silicon-I, In_Si–O_i, charge 0, spin 1/2, about Cs symmetry, nucleus: Si with 3 Si at 2.32 to 2.35 Å and 1 In at 2.53 Å, 3.79 Å from the atom with the most spin
functional: r2SCAN on HSE06 geometries
remark: the isotropic part lacks core polarization
isotropic hyperfine constant a(²⁹Si): -51.1 MHz
²⁹Si anisotropic hyperfine parameter b (with A∥ = a + 2b): -15.6 MHz